First-principles data

PBEsol on HSE06 geometries gives Al on C's site in C (Fd-3m) (charge 0, spin 1/2, about C3v symmetry, nucleus: C with 4 C at 1.53 to 1.55 Å, 2.34 Å from the atom with the most spin, mean of 3 alike) an A_iso(¹³C) of 13.0 MHz, a dipolar ¹³C hyperfine coupling constant T (A∥ = a_iso + 2T) of 4.87 MHz and a spin-up minus spin-down electron count in the atom's Voronoi cell of 0.034 electrons.
HSE06 gives interstitial Ti in 4H-SiC (P63mc) (4H polytype, charge +2, spin 1, about C3v symmetry, nucleus: C with 4 Si at 1.88 to 1.89 Å, 4.81 Å from the atom with the most spin, mean of 6 alike) an A_iso(¹³C) of 2.45 MHz, a dipolar ¹³C hyperfine coupling constant T (A∥ = a_iso + 2T) of 0.27 MHz, a spin-up minus spin-down electron count in the atom's Voronoi cell of 0.005 electrons, an atomic s spin population ρs (PAW sphere) of 0.001 electrons and a PAW-sphere p spin population of the atom of 0.002 electrons.